With r²SCAN+U, we obtain for NaBaUO4 (#107) a nearest neighbours (U–O) of 2.02 Å, a nearest neighbours (Na–O) of 2.39 Å and a nearest neighbours (Ba–O) of 2.47 Å.

With DFT (r2SCAN), we obtain for Sc2Ru5GaB2 (#127) a nearest neighbours (Ru–B) of 2.18 Å, a nearest neighbours (Ru–Ga) of 2.59 Å and a nearest neighbours (Sc–B) of 2.63 Å.

With DFT (r2SCAN), we obtain for Ag3Zn4In (#51) a nearest neighbours (Zn–Zn) of 2.72 Å, a nearest neighbours (Ag–Zn) of 2.77 Å and a nearest neighbours (Zn–In) of 2.88 Å.

Calculations on Y2IrAuGa4 (#38) with DFT (r2SCAN) yield a nearest neighbours (Ga–Ga) of 2.56 Å, a nearest neighbours (Ir–Ga) of 2.61 Å, a nearest neighbours (Au–Ga) of 2.67 Å, a nearest neighbours (Y–Ir) of 2.93 Å and a nearest neighbours (Y–Au) of 2.96 Å.

Calculations on MgPdAu6 (#69) with DFT (r2SCAN) yield a nearest neighbours (Au–Au) of 2.84 Å, a nearest neighbours (Mg–Au) of 2.87 Å and a nearest neighbours (Pd–Au) of 2.87 Å.

Calculations on LaAg5Cl8 (#82) with DFT (r2SCAN) yield a nearest neighbours (Ag–Cl) of 2.64 Å and a nearest neighbours (La–Cl) of 2.81 Å.

Calculations on La2CoNi (#160) with r²SCAN+rVV10 yield a nearest neighbours (Co–Ni) of 2.34 Å, a nearest neighbours (La–Ni) of 2.98 Å and a nearest neighbours (La–Co) of 2.99 Å.

Calculations on Y2RhSn (#11) with DFT (r2SCAN) yield a nearest neighbours (Y–Rh) of 2.79 Å and a nearest neighbours (Rh–Sn) of 2.80 Å.